DFT results

r²SCAN gives a Zn atom (bonded to 5 O at 1.92 to 2.23 Å) in amorphous InGaZnO₄ with a low mass density of 5.53 g cm⁻³ (defect-free, quenched sample 2) (remark: such values missed their lab check; a learned potential made the glass) a QCC C_Q for Zn-67 of -27.9 MHz and a quadrupolar asymmetry parameter ηQ of 0.87.